First-principles data

Crystal; Method; Remark; Result
Pm-3m AuZn(100) on I4/mcm Co2B(101); r²SCAN+rVV10; -; "interfacial work of separation 3.40 J/m2; shortest interatomic distance across the interface 2.11 Å; contact potential difference -0.153 eV"
cubic NbIr₃(100) on a tetragonal Mo₂N(001) substrate; r²SCAN+rVV10; -; "interfacial work of separation 4.32 J/m2; shortest interatomic distance across the interface 2.32 Å; contact potential difference 1.33 eV"
hexagonal Al₅C₃N(0001)/cubic Ge(111), coincidence cell 2; r²SCAN+rVV10 with HSE06 band edges; -; "valence band lineup (Al₅C₃N measured from Ge) -1.73 eV; conduction band lineup (Al₅C₃N measured from Ge) -0.102 eV"
orthorhombic Bi₂MoO₆(100)/hexagonal ZnO(101̄0); r²SCAN+rVV10 with HSE06 band edges; -; "valence band lineup (Bi₂MoO₆ measured from ZnO) -0.135 eV; conduction band lineup (Bi₂MoO₆ measured from ZnO) 0.389 eV"
film of SbSc on HfO₂; r²SCAN; a learned potential made the glass; "Φm of the separated electrode 3.06 eV; rigid work of separation 2.25 J/m2"
trigonal Co₂AlSi₂(0001)/monoclinic BiVO₄(111̄); r²SCAN+rVV10 with HSE06 band edges; this method failed a lab check: a barrier's change between two metals on one substrate; "n-SBH 0.751 eV; p-SBH 2.39 eV"
cubic Si(111) on a hexagonal MoTe₂(0001) substrate; r²SCAN+rVV10; -; shortest interatomic distance across the interface 2.80 Å
R-3m Y2C(0001) on P63mc InN(0001)A; r²SCAN+rVV10; -; "shortest interatomic distance across the interface 2.16 Å; interface dipole barrier -1.08 eV"